{"compound": "AlAu₂Sc", "space_group": "Fm-3m", "method": "r²SCAN", "volume per atom [A^3/atom]": 17.6}
{"compound": "PtS₆SnTi", "space_group": "R3", "method": "LDA", "volume per atom [A^3/atom]": 19.4}
{"compound": "LaGaN2", "space_group": "P3121", "method": "r²SCAN", "volume per atom [A^3/atom]": 15.2}
{"compound": "BaLa₂Zn₃", "space_group": "P4/mmm", "method": "PET-MAD-S 1.6 (machine-learned potential)", "volume per atom [A^3/atom]": 28.5}